First-principles data

With HISS, we obtain for F on O's site in amorphous In-Ga-Zn oxide (In:Ga:Zn = 2:1:2) (at an O site originally bonded to Ga at 1.82 Å, Ga at 1.85 Å, Zn at 1.98 Å, Fermi level at the conduction band minimum, against ½F2 and ½O2) (remark: a learned potential made the glass; not checked against measurements; one site in one model) a formation energy in charge state +1 of -0.45 eV.
With r2SCAN on HSE06 geometries, we obtain for Au_Si-Hᵢ in silicon-I (charge -1, spin 1/2, about C1 symmetry, nucleus: Au with 1 H at 1.62 Å and 4 Si at 2.39 to 2.45 Å, part of the defect, 2.45 Å from the atom with the most spin) a spin-up minus spin-down electron count in the atom's Voronoi cell of 0.155 electrons.